KGaO2 (I-42d) / r2SCAN meta-GGA / energy required to release solid K₂O 2.43 eV per formula unit